First-principles data

Calculations on the (110) NiRuY2 surface (space group Fm-3m, #225) (film thickness 4.7 Å) with DFT-PBEsol yield a surface energy of 1.28 J/m^2.
Calculations on MnNiCa3O6 (space group R-3c, #167) with DFT (r2SCAN) (remark: not the ground state) yield a computed E_gap of 2.22 eV.
Calculations on a neutral S vacancy (next to 4 Cd) in Cd3ZnS2Te2 (space group Pmm2) (32-atom cell, from the pure elements) with DFT (r2SCAN) yield a ΔEf of 2.97 eV.
Calculations on the neutral point defect Zn_Ag (11-fold site) in ZnAg5Mg (space group P4/mmm, #123) (calculated in a cell of 28 atoms) with r²SCAN+D3(BJ)-ATM yield a density of electronic states g(E) within roughly 0.4 eV on either side of the Fermi level of 0.291 states/eV per atom.
With HSE12, we obtain for the (110) ordered Fe2Ga0.5Al2.5 surface (space group P4/mmm, #123) (film thickness 6.2 Å) a net magnetic moment μ of 1.02 μB/atom.
Calculations on the (110) Ga4Rh5Fe surface (space group P4/mmm, #123) (film thickness 8.4 Å) with PET-OMat-S (machine-learned potential) yield a surface energy of 1.33 J/m^2.
With hybrid DFT (HSE06), we obtain for ZrAg3NaSeS3 (space group R3m, #160) a polycrystalline shear modulus in the Voigt-Reuss-Hill approximation of 13.37 GPa, a VRH Young's modulus of 34.99 GPa, an E_mix (ref. NaAg3ZrSe4 and NaAg3ZrS4, both P-43m) of -0.620 meV per atom, an isotropic Poisson ratio (VRH) of 0.309, a longitudinal sound velocity vl (polycrystalline) of 3.361 km/s and a polycrystalline shear wave velocity of 1.768 km/s.
With revTPSS, we obtain for the (100) PdRb2Se2 surface (space group Immm, #71) (film thickness 7.6 Å) (remark: doubtful: it includes the strain energy of another functional's geometry) a surface energy of 0.60 J/m^2.
Calculations on Cu6Y6Te2Se (space group P-62m, #189) with DFT (r2SCAN) yield a volume of 22.6 Å^3/atom.
With EAM (force field), we obtain for NiPt4Fe5 (space group Pmmm, #47) a volume of 12.5 Å^3/atom.
Calculations on the point defect Zn_In in a sheet of ordered In0.5Ga0.5Te (sublattice concentration 1/9) with DFT (r2SCAN) (remark: doubtful: the moment doesn't fit the electron count, so bands are partly filled on this k-mesh) yield a computed maximum bandgap in the neighbourhood of the Fermi energy of 1.304 eV and a computed ε(lowest unoccupied) − ε(highest occupied) of 0.000 eV.
Calculations on the neutral point defect V_La (site 3 of 3) in Au4La3Sr (space group P4/mmm, #123) (calculated in a cell of 32 atoms) with DFT (r2SCAN) yield an average outward breathing displacement of the defect's nearest neighbours of 0.222 Å and a largest displacement of a host atom of 0.288 Å.
Calculations on the (100) Zr2CSi surface (space group Pmn21, #31) (film thickness 8.0 Å) with DFT-PBEsol yield a mean nearest-neighbour (NN) spacing of 2.180 Å, a vertical distance between the film's topmost and bottommost nuclei of 6.387 Å and a minimum interatomic distance of 1.943 Å.
With DFT (r2SCAN), we obtain for Sn substituting for Al (site 1 of 3) in Ca2IrPt3Al4 (space group C222) (1 in 12) a density of electronic states g(E) within roughly 0.4 eV on either side of the Fermi level of 0.387 states/eV per atom.
With hybrid DFT (HSE06), we obtain for VNb2ZrN4 (space group Pmm2, #25) a density of electronic states g(E) within roughly 0.4 eV on either side of the Fermi level of 0.302 states/eV per atom.
Calculations on Cr2Y2C3 (space group C2/m, #12) with rMS-RPBEl yield a computed E_gap of 0.00 eV.
Calculations on the (001) CoTiP surface (space group Pnma, #62) (film thickness 13.5 Å) with DFT-PBEsol yield a density of electronic states g(E) within roughly 0.2 eV on either side of the Fermi level of 0.690 states/eV per atom.
With AM05, we obtain for a slab cut parallel to the (010) plane of Sn5In (~14 Å slab cut parallel to {110} of the tetragonal parent structure, with Si occupying the outermost Sn sites) a work function φ of 4.64 eV.
With hybrid DFT (HSE06), we obtain for the neutral point defect V_Zr (site 2 of 3) in TaZrC2 (space group P3m1, #156) (36-atom simulation cell, with respect to the elemental phases) (remark: doubtful: it includes the strain energy of another functional's geometry) a ΔEf of 8.26 eV.
With PET-OMAD-S (machine-learned potential), we obtain for W3Nb (space group Fm-3m, #225) a lowest ω_opt(Γ) (< 0 if imaginary) of 161.5 cm^-1.
With PBEsol+DMFT, we obtain for FeBaO3 (space group Pm-3m, #221) a largest long-lived d-shell local moment in the paramagnetic state of 3.748 μ_B and a max. instantaneous d moment of 3.911 μ_B.
Calculations on Co2MoTi3Si2Ge (space group Pm, #6) with BEEF-vdW yield a density of electronic states g(E) within roughly 0.4 eV on either side of the Fermi level of 0.620 states/eV per atom.
Calculations on Cu2MnSiS4 (space group I-42m) with PET-OMat-S (machine-learned potential) yield an incompressibility of 80 GPa.
With HSE12, we obtain for the neutral point defect In_i in In4Au3La (space group P4/mmm, #123) (calculated in a cell of 32 atoms) a density of electronic states g(E) within roughly 0.4 eV on either side of the Fermi level of 0.281 states/eV per atom.
With DFT (r2SCAN), we obtain for Zn3Pt (space group C2/m, #12) a cell parameter a of 5.427 Å, a b of 5.427 Å and a cell parameter along the c axis of 8.058 Å.
Calculations on the point defect Au_Ag in VAgF6 (space group R-3, #148) (sublattice concentration 1/4) with GW (G₀W₀@PBE) yield a computed maximum bandgap in the neighbourhood of the Fermi energy of 2.010 eV and a computed ε(lowest unoccupied) − ε(highest occupied) of 2.010 eV.
With optB88-vdW, we obtain for the neutral point defect Te_Zr in NbZr2HfTe8 (space group P-1, #2) (24-atom simulation cell, with respect to the elemental phases) a ΔEf of 3.90 eV.
With r²SCAN+rVV10, we obtain for the (11-20) CuCo3 surface (space group R-3m, #166) (film thickness 6.1 Å) a net magnetic moment μ of 1.41 μB/atom.
With DFT-PBEsol, we obtain for vanadium on the molybdenum site in ordered TaW0.5Mo0.5 (space group Fm-3m, #225) (sublattice concentration 1/8) a density of electronic states g(E) within roughly 0.4 eV on either side of the Fermi level of 0.786 states/eV per atom.
With DFT (r2SCAN), we obtain for the neutral point defect V_F in ZnMnBaF6 (space group P312, #149) (calculated in a cell of 27 atoms) a largest displacement of a host atom of 0.399 Å.
With BEEF-vdW, we obtain for Mg9LaSc2 (space group C2/m) a density of electronic states g(E) within roughly 0.4 eV on either side of the Fermi level of 0.934 states/eV per atom.
Calculations on a two-dimensional (2D) nanosheet of ordered NiSe0.5S1.5 with hybrid DFT (HSE06) yield an EA of 4.99 eV.